Calculations on a dilute Sc dopant on a W site in hexagonal W₂N [P6₃/mmc, #194] with DFT (r2SCAN) yield a heat of solution at saturation of 2.46 eV, a change of volume of 2.8 Å³ per solute atom and a strongest binding with a neighbouring vacancy of 0.22 eV. Calculations on Zn at infinite dilution in 1T-TiSe₂ with r2SCAN+rVV10 (remark: it replaces Ti) yield a heat of solution at saturation of 1.52 eV and a change of volume of 0.1 Å³ per solute atom. With DFT (r2SCAN), we obtain for Co at infinite dilution in cubic NbSrO₃ (remark: it replaces Nb) a heat of solution at saturation of 1.87 eV, a change of volume of -3.6 Å³ per solute atom and a solute moment of 2.2 μB. With DFT (r2SCAN), we obtain for Sn at infinite dilution in orthorhombic Ti₃SiN [Cmcm, #63] (remark: it replaces Si) a heat of solution at saturation of 0.53 eV and a change of volume of 8.5 Å³ per solute atom.